Crystal; Symmetry; Case; Method; Remark; Result
Ba2MnHgS4; P4/mmm, tetragonal; [100], [001] shear strain component = +4.5%; optB86b-vdW; -; "density of states within about 0.2 eV of the Fermi level 0.247 states/eV per atom; spin polarisation near the Fermi level -71.37 %; largest spin moment on one atom 3.792 μB"
ordered CdSe0.5Te0.5; R3m, rhombohedral; -; SevenNet-l3i5 (machine-learned potential); without LO-TO splitting; highest zone-center phonon 164 cm-1